Calculated properties

Within DFT-r2SCAN, Al4CuPdSr2 in No. 38 is found to have a real dielectric function ε_1(633 nm) of -2.8 and a dielectric loss factor ε″ at 633 nm wavelength of 10.
CuGa2MnPt2Ti2 in No. 115 was studied in DFT-r2SCAN, where its PDOS(E_F) of titanium 3d orbitals per eV per atom of Ti equals 0.77, its PDOS(E_F) of manganese 3d orbitals per eV per atom of Mn equals 0.91, its PDOS(E_F) of platinum 5d orbitals per eV per atom of Pt equals 0.26, its PDOS(E_F) of copper 3d orbitals per eV per atom of Cu equals 0.030, its PDOS(E_F) of gallium 4s orbitals per eV per atom of Ga equals 0.029 and its PDOS(E_F) of gallium 4p orbitals per eV per atom of Ga equals 0.16.
CuEr3GeS7 in No. 173 was studied in DFT-r2SCAN, where its average Er Bader charge equals 1.99 e, its average Cu Bader charge equals 0.38 e, its average Ge Bader charge equals 1.43 e and its average S Bader charge equals -1.11 e.
Within DFT-HSE06, Cs2NdTmSe4 in P2/m (remark: 4f levels left out) is found to have a computed minimum vertical gap between the valence and conduction bands of 2.53 eV.
Within DFT-r2SCAN, GaRh2Zn2 in No. 127 is found to have a product of resistivity and electron mean free path along the least favourable axis of 37.7 ×10⁻¹⁶ Ω m².
CrN4SrY2 in No. 63 was studied in DFT-r2SCAN, where its PDOS(E_F) of strontium 4d orbitals per eV per atom of Sr equals 0.061, its PDOS(E_F) of yttrium 4d orbitals per eV per atom of Y equals 0.075, its PDOS(E_F) of chromium 3d orbitals per eV per atom of Cr equals 0.73 and its PDOS(E_F) of nitrogen 2p orbitals per eV per atom of N equals 0.13.
Within r2SCAN+U, CaO6V2Y in No. 4 is found to have a largest magnetic moment from the spin density integrated over an atomic sphere of 1.38 Bohr magnetons, a mean spin splitting ⟨ΔE_s⟩ of the filled bands (topmost 1 eV) of 0.034 eV, a mean spin-splitting energy over the first 1 eV of the unoccupied bands of 0.026 eV and a ΔE (lowest non-altermagnetic order minus lowest altermagnetic order) of 2.4 meV per magnetic atom.
Be2Cl6Mn in No. 15 was studied in r2SCAN+U, where its net magnetic moment μ equals 0.0 μB per atom.